Within GFN1-xTB (tight binding), 6H-silicon carbide (P6_3mc) (shear strain of +5.4% between the [11-20] and [0001] directions) is found to have a harmonic mean of the directional hole effective masses of 0.921 m₀, an E(ε) − E(0) of 11.94 meV atom⁻¹ and a shearing stress of 6.260 GPa. Experiment gives unstrained SiC (6H, P63mc) a hole mass of 1 m_e (single overall value).
Within PBEsol, tetragonal PZT 50/50 (I4/m) (+3% isotropic strain within the (001) plane) is found to have a harmonic mean of the directional hole effective masses of 0.603 m₀, an E(ε) − E(0) of 19.75 meV atom⁻¹ and a ⟨σ∥⟩ (tension positive) of 7.954 GPa.
Within LDA, tetragonal CdSn3O4 (P4mm) is found to have a harmonic mean of the directional hole effective masses of 0.943 m₀.
K2TaNbO6 (P4/mmm) (at 4 GPa) was studied in PBEsol (remark: doubtful), where its harmonic mean of the directional hole effective masses equals 1.426 m₀.
K3TaNb2O9 (Cm) was studied in PBE (remark: doubtful), where its harmonic mean of the directional hole effective masses equals 1.574 m₀.
Within PBEsol, orthorhombic BaSnTi2O7 (Imma) is found to have a harmonic mean of the directional hole effective masses of 0.624 m₀.
Within PBE, orthorhombic MgCd2STe2 (Imm2) is found to have a harmonic mean of the directional hole effective masses of 0.255 m₀, a modulus of rigidity (Hill average) of 14.15 GPa, a modulus of elasticity (Hill average) of 37.97 GPa, a Poisson's ratio (Hill) of 0.342 and a longitudinal wave velocity of the polycrystalline aggregate of 3.539 km/s.
orthorhombic CdZnSSe (Pmm2) was studied in GLLB-SC, where its harmonic mean of the directional hole effective masses equals 0.323 m₀.
tetragonal KLiTe (P4/nmm) (+3% (001) biaxial strain, out-of-plane dimension fixed) was studied in WC (remark: doubtful), where its harmonic mean of the directional hole effective masses equals 0.633 m₀.
Within PBE, monoclinic In3Ga2AlN6 (Cm) (+1% axial strain along [001] at fixed cross-section) is found to have a harmonic mean of the directional hole effective masses of 0.266 m₀.
Within PBE+D3(BJ), monoclinic CuTe2I (P2_1/c) (remark: doubtful) is found to have a harmonic mean of the directional hole effective masses of 0.810 m₀.
Al2AsSb (R3m) was studied in PBE, where its harmonic mean of the directional hole effective masses equals 0.180 m₀, its modulus of rigidity (Hill average) equals 33.19 GPa, its modulus of elasticity (Hill average) equals 83.16 GPa, its single-crystal elastic constant C11 equals 104.8 GPa and its single-crystal elastic constant C12 equals 33.16 GPa.
Within revTPSS, tetragonal Ba2ZrTiO6 (P4/mmm) (uniaxially strained by -1.5% along [110]) (remark: doubtful) is found to have a harmonic mean of the directional hole effective masses of 1.224 m₀.
alpha-silver antimony sulfide (C2/c) (+1.5% axial strain along [001] at fixed cross-section) was studied in PBE, where its harmonic mean of the directional hole effective masses equals 0.998 m₀, its E(ε) − E(0) equals 0.652 meV atom⁻¹ and its uniaxial normal stress (compression negative) equals 0.628 GPa.
Within vdW-DF-C09, CaBaSn2O6 (P4/mmm) (remark: doubtful) is found to have a harmonic mean of the directional hole effective masses of 1.053 m₀.
Within mBJ, Pb2SrTi3O9 (Amm2) is found to have a harmonic mean of the directional hole effective masses of 0.854 m₀.
Within SCAN, monoclinic GeSi3O8 (C2) (+2.4% (001) biaxial strain, out-of-plane dimension fixed) is found to have a harmonic mean of the directional hole effective masses of 2.408 m₀.
Within RPBE, orthorhombic silicon diselenide (Ibam) is found to have a harmonic mean of the directional hole effective masses of 1.232 m₀.
orthorhombic perovskite barium titanate (+2.4% isotropic strain within the (001) plane) was studied in PBE, where its harmonic mean of the directional hole effective masses equals 1.284 m₀.
cubic cesium antimonide (Fm-3m) (under 2 GPa) was studied in LDA, where its harmonic mean of the directional hole effective masses equals 0.487 m₀.
Within PBEsol, rhombohedral Rb2SBr3I3 (R3m) is found to have a harmonic mean of the directional hole effective masses of 0.812 m₀.
Within r2SCAN+D3(BJ), arsenolite (arsenic trioxide) is found to have a harmonic mean of the directional hole effective masses of 3.217 m₀.
orthorhombic KScZr2O6 (Pmm2) (under 12 GPa) was studied in PBEsol (remark: doubtful), where its harmonic mean of the directional hole effective masses equals 2.214 m₀.
rhombohedral lutetium scandate (R3m) (with the lattice vectors of InScO3) was studied in PBE, where its harmonic mean of the directional hole effective masses equals 0.883 m₀.
chalcopyrite ZnGeP2 (I-42d) (+1.5% uniaxial strain along [001], other dimensions held) was studied in optB88-vdW, where its harmonic mean of the directional hole effective masses equals 0.155 m₀. Measurements on unstrained ZnGeP2 (I-42d) find a hole mass of 0.5 m_e (260 to 430 K, transport).
rhombohedral Tl6SeO6 (R-3) (with the lattice vectors of Tl6TeO6) was studied in mBJ, where its harmonic mean of the directional hole effective masses equals 1.010 m₀.
Within r2SCAN, monoclinic Cd4Se3Te (Cm) (shear strain of +3.38% between the [010] and [100] directions) is found to have a harmonic mean of the directional hole effective masses of 0.226 m₀, an E(ε) − E(0) of 1.195 meV atom⁻¹ and a shearing stress of 0.369 GPa.
monoclinic InAlBN3 (Cm) was studied in PBEsol (remark: doubtful), where its harmonic mean of the directional hole effective masses equals 0.547 m₀.
rhombohedral LaSb5O12 (R-3m) (+0.5% isotropic strain within the (0001) plane) was studied in PBEsol (remark: doubtful), where its harmonic mean of the directional hole effective masses equals 1.978 m₀.
rhombohedral Ga2AlInO6 (R3) was studied in r2SCAN (remark: doubtful), where its harmonic mean of the directional hole effective masses equals 1.544 m₀.
Within rev-vdW-DF2, LuGa2AlS6 (R3) (+3% biaxial strain in the (0001) plane) is found to have a harmonic mean of the directional hole effective masses of 0.670 m₀.
SnGeSi4N8 (Pm) (+1.2% uniaxial strain along [100]) was studied in GFN1-xTB (tight binding), where its harmonic mean of the directional hole effective masses equals 2.354 m₀, its E(ε) − E(0) equals 0.961 meV atom⁻¹ and its uniaxial normal stress (compression negative) equals 2.176 GPa.